At the r2SCAN meta-GGA level, Rh self-diffusion along the coincidence interface of Rh(111) with N-terminated WC-type TaN(0001) (16:13 coincidence cell, rotation angle 13.9°, TaN strained by 1.5% and 1.5%) (remark: this method missed its lab check; an idealized interface; may depend on the cell's width) shows a migration barrier of the Rh self-interstitial (along [-101]) of 1.40 eV and a migration barrier of the Rh self-interstitial (along [1-21]) of 1.40 eV.